AlAs (F-43m) with Ge replacing 1.56% of the Al atoms (3.4×10²⁰ cm⁻³), periodic array of neutral dopants, at the undoped r2SCAN lattice, no spin-orbit coupling | TASK on r2SCAN geometries (remark: not checked against measurements) | calculated mean energy of the minority-spin in-gap impurity band above the valence band maximum: 2.39 eV | calculated offset from the valence band maximum to the lower edge of the minority-spin in-gap dopant band: 2.15 eV | calculated upper limit of the minority-spin band of impurity gap states above the valence-band maximum (VBM): 2.46 eV | occupied fraction of the minority-spin impurity band in the gap: 2 % | projection of the spin-down (minority) in-gap impurity band onto the Ge atom: 32 % | contribution from the neighbours of Ge to the impurity band in the band gap (minority spin): 44 %
hexagonal gallium mononitride, point defect Ag(Ga), charge +1, spin 3/2, about C3v symmetry, nucleus: Ga with 4 N at 1.94 to 1.95 Å, 5.52 Å from the atom with the most spin, mean of 3 alike | DFT-HSE06 (remark: the isotropic part lacks core polarization) | ⁶⁹Ga isotropic hyperfine coupling: -2.99 MHz | dipolar hyperfine coupling T(⁶⁹Ga) (A∥ = A_iso + 2T): 0.15 MHz
glassy Ga2O3, Ga atom (bonded to 5 O; 3.13 Å from the defect) at an O vacancy (charge 0; the missing O was bonded to 4 Ga; nearest metals Ga at 2.0 Å, Ga at 2.1 Å, Ga at 2.3 Å, Ga at 2.3 Å and Ga at 3.1 Å) | HSE06 on r2SCAN geometries (remark: such values missed their lab check; a learned potential made the glass) | C_Q (e²qQ/h) of ⁷¹Ga: 17.9 MHz
α-Al2O3 in R-3c, interstitial Co, charge +2, spin 3/2, about Ci symmetry, nucleus: O with 4 Al at 1.90 to 2.08 Å and 1 Co at 1.99 Å, 1.99 Å from the atom with the most spin, mean of 4 alike | DD-PBE0 on HSE06 geometries | ¹⁷O hyperfine coupling (Axx + Ayy + Azz)/3: -14.6 MHz | ¹⁷O dipolar hyperfine coupling T (A∥ = a_iso + 2T): -3.81 MHz | ¹⁷O quadrupole coupling constant: 1.94 MHz | local spin population from Voronoi analysis: 0.058 electrons
WSe2 monolayer, one impact of a neutral 25 eV Ar atom, incident along the normal, aimed at a point 0.1 Å from the middle of the widest gap between the top atoms, on a line that passes 1.81 Å from Se at the top and 1.94 Å from Se at the top, slab at 0 K, depths below the host's highest atom, negative above it | r2SCAN molecular dynamics (remark: one trajectory, not a mean) | kinetic energy carried by the projectile 1.2 fs into the trajectory: 25.02 eV | kinetic energy carried by the projectile 7.1 fs into the trajectory: 24.90 eV | kinetic energy carried by the projectile 13.1 fs into the trajectory: 24.08 eV | kinetic energy carried by the projectile 19.2 fs into the trajectory: 20.97 eV | kinetic energy carried by the projectile 26.1 fs into the trajectory: 13.75 eV | kinetic energy carried by the projectile 27.7 fs into the trajectory: 11.93 eV
amorphous phase of In-Ga-Zn-O with 1:4:1 cation stoichiometry, O atom (bonded to 3 Ga; 3.75 Å from the defect) at an O vacancy holding two H (charge 0; as two H on metals; the missing O was bonded to 3 Ga; nearest metals Ga at 2.1 Å, Ga at 2.3 Å, Ga at 2.9 Å, Zn at 3.0 Å and Ga at 3.2 Å) | DFT-r2SCAN (remark: not checked against measurements; a learned potential made the glass; includes a lasting rearrangement of the glass; with the core hole its sign may differ) | O 1s BE shift (initial state only) vs. mean O BE of the defect-free film: 0.16 eV | initial-state chemical shift of the O 1s XPS binding energy from the same atom's defect-free value: -0.27 eV
NiSi2 (nickel disilicide) in Fm-3m, No. 225, randomly distributed Cu_Si substitutional defects, 2.9 per 100 lattice sites, or 4% of the Si sites | DFT-PBEsol | typical dNN(Cu–Cu): 3.59 angstrom | typical separation of Cu from its nearest Ni neighbour: 2.45 angstrom | typical separation of Cu from its nearest Si neighbour: 2.56 angstrom | typical dNN(Ni–Ni): 3.71 angstrom | typical separation of Ni from its nearest Si neighbour: 2.31 angstrom | typical dNN(Si–Si): 2.66 angstrom
layered hexagonal (held flat) AlN with Mg on 16.7% of the cation sites and Zr on 16.7% of the cation sites, clamped to the wurtzite phase's (0001) plane at -2% biaxial strain, one quasi-random Al32Mg8Zr8N48 cell | DFT-r2SCAN (remark: not checked against measurements) | lattice parameter a: 3.182 angstrom | lattice constant c: 4.694 angstrom
indium zinc oxide (amorphous, 2 In per 1 Zn), Zn atom (bonded to 4 O; 3.49 Å from the defect) at an O vacancy (charge +2; the missing O was bonded to 2 In and 1 Zn; nearest metals In at 2.4 Å, Zn at 2.6 Å, In at 2.8 Å, In at 3.0 Å and In at 3.1 Å) | DFT-r2SCAN (remark: such values missed their lab check; a learned potential made the glass) | nuclear quadrupole coupling constant C_Q of ⁶⁷Zn: 24.2 MHz | EFG asymmetry parameter η: 0.54
hydroxylated monoclinic HfO2(001), with 7.6 bridging OH per nm², band of the O-H stretch of hydrogen-bonded OH bonded to two Hf (the higher in wavenumber of 2 such; one mode per cell) at the reacting site after the step O-H* + O-HfCl3* → (O)2HfCl2* + HCl (earlier: HfCl4 binds at O-H and loses Cl as HCl; one surface proton had also moved), 1.1 nm² cell | DFT-PBEsol (remark: such values missed their lab check in r2SCAN+rVV10; the product may have lower forms) | harmonic frequency: 3027 1/cm
molybdite (molybdic oxide), point defect Br(O), on the 4c site with 1 Mo neighbours at a mean 1.67 Å | DFT-HSE06 (remark: a lower state may be missing; this method missed its lab check on levels) | zero-phonon line for hole capture in charge state 0: 2.43 eV | Franck–Condon shift for hole capture at charge 0: 0.64 eV | average phonon energy for hole capture in charge state 0: 82 meV | Huang–Rhys factor (lower bound) for hole capture in the 0 charge state: 7.8 | classical barrier height Eb for nonradiative h⁺ capture at q = 0: 1.26 eV | PL peak position for radiative hole capture by the 0 charge state: 1.79 eV
amorphous In-Zn oxide (In:Zn = 1:2), O atom (bonded to 2 In and 2 Zn; 3.28 Å from the defect) at interstitial H (charge +1; as a hydroxyl; nearest metals Zn at 2.4 Å, Zn at 2.4 Å, Zn at 2.5 Å, Zn at 2.6 Å and In at 2.6 Å) | LAK on r2SCAN geometries (remark: such values missed their lab check; a learned potential made the glass; the sign means little, as η is near 1) | oxygen-17 quadrupolar coupling C_Q: -1.47 MHz